Simulation summary

2H-MoTe2 (P63/mmc) with V on 2% of the Mo sites (2.6×10²⁰ cm⁻³), bulk layered crystal, periodic array of neutral dopants, at the undoped r2SCAN+rVV10 lattice, no spin-orbit coupling by r2SCAN on r2SCAN+rVV10 geometries (remark: not checked against measurements) => hole Fermi energy Ev − EF of the undoped host at equal hole density in the rigid-band approximation 0.097 eV, g(EF) of the undoped host in the rigid-band model at equal hole concentration 5.3e+21 per eV per cm³
freestanding ZrO2 membrane with (010) faces and 6 cation layers, derived from the polar oIII polymorph (Pca2_1), polar axis [001], bare (2×1) slab, 2 Gd on Zr sites and 1 oxygen vacancy per 54 Å², dopants in the 2nd cation layer by r2SCAN+rVV10 (remark: not checked against measurements; the doped film is only metastable) => layer-resolved mean bond-vector change on doping, cation layer 1 from the dopant side 0.26 angstrom, layer-resolved mean bond-vector change on doping, cation layer 2 from the dopant side 0.61 angstrom, layer-resolved mean bond-vector change on doping, cation layer 3 from the dopant side 0.41 angstrom, layer-resolved mean bond-vector change on doping, cation layer 4 from the dopant side 0.11 angstrom, layer-resolved mean bond-vector change on doping, cation layer 5 from the dopant side 0.05 angstrom, layer-resolved mean bond-vector change on doping, cation layer 6 from the dopant side 0.02 angstrom
iridium (Fm-3m, No. 225), (111) cleavage through a layer of substitutional Zn on Ir sites, 1 Zn per 4 primitive in-plane unit cells (planar density 3.91 × 10¹⁴ cm⁻²), electrically neutral cell, fracture plane between layers initially 2.22 Å apart by PBEsol on rescaled r2SCAN geometries (remark: not checked against measurements) => change in unrelaxed cleavage energy per Zn atom with respect to the pristine crystal -0.25 eV, σ_max of the rigid traction–separation curve (estimated at the r²SCAN peak position) 41.8 GPa, relative change in peak traction compared with the pure crystal, estimated at the r2SCAN peak opening -6.6 %
tungsten disilicide (I4/mmm, No. 139), C11b-type, [111] tensile loading, transverse and shear stresses relaxed by r2SCAN meta-GGA (remark: past the first instability in r2SCAN) => lateral strain normal to both the tensile axis and [1-10] at 12.5% elongation -1.2 %, lateral strain normal to both the tensile axis and [1-10] at 15% elongation -1.4 %, lateral strain normal to both the tensile axis and [1-10] at 17.5% elongation -1.7 %, lateral strain normal to both the tensile axis and [1-10] at 18.1% elongation -1.8 %, lateral strain normal to both the tensile axis and [1-10] at 18.8% elongation -1.9 %, lateral strain normal to both the tensile axis and [1-10] at 19.4% elongation -2.0 %
HfZrO4 (Pc), La on Hf's site next to Y on Zr's site, an ordered alloy, in its lowest form at each charge by HSE06 hybrid DFT (remark: the pair may not be bound; not checked against measurements) => defect level E(0/-2) − Ev, hydrostatic strain with ΔV/V₀ = -1.5% 1.099 eV, defect level E(0/-2) − Ev, hydrostatic strain with ΔV/V₀ = +1.5% 1.074 eV, ε(0/-2) − E_VBM at -2% biaxial (001) strain 1.154 eV, ε(0/-2) − E_VBM at +2% biaxial (001) strain 1.023 eV, Fermi level above EV at which the stable charge state changes between 0 and -2, at -1% strain under uniaxial stress along [100] 1.068 eV, Fermi level above EV at which the stable charge state changes between 0 and -2, at +1% strain under uniaxial stress along [100] 1.098 eV
monoclinic hafnium oxide, N substituting for O neighboring Ca substituting for Hf (N_O–Ca_Hf), lowest-energy configuration for each charge state by DD-r2SCAN (remark: not checked against measurements) => ΔV_rel (q = +1, EF = EV) 10.6 Å^3, relaxation volume in charge state +1 with the Fermi level at the conduction band minimum 11.9 Å^3
(P, N) co-doped rutile TiO2 with 1 P replacing Ti and 1 N replacing O in 16 formula units, lowest-energy configuration found, relaxed at zero stress, space group Cm, ideal rutile axes a ≤ b, single domain, clamped, 0 K by DFT-LDA (remark: the same calculation in r2SCAN+rVV10 missed its lab check; the rutile cell is partly reconstructed; the rutile cell can't hold a distortion that may lower it; the cell is polar, so this may be a frozen ferroelectric's response; undoped rutile TiO2 comes out much too soft) => minimum eigenvalue of the total (electronic + ionic) dielectric tensor 58.6, intermediate principal static relative permittivity 73.4, max. principal static k-value 137
amorphous Nb2O5, one H2O molecule, at one cell's bottleneck, centred 1.93 Å from the nearest atom of the undisturbed glass, closest contact H to O 1.69 Å by transition-state theory on r2SCAN+rVV10 (remark: not checked against measurements; a learned potential made the glass; for the intact gas, which may also react with the glass; uncertain by an order of magnitude or more; a real film may be far more permeable) => log₁₀ gas permeability in mol·m/(m²·s·Pa), that cell, dilute limit, 200 °C -17.5, log₁₀ gas permeability in mol·m/(m²·s·Pa), that cell, dilute limit, 400 °C -17.0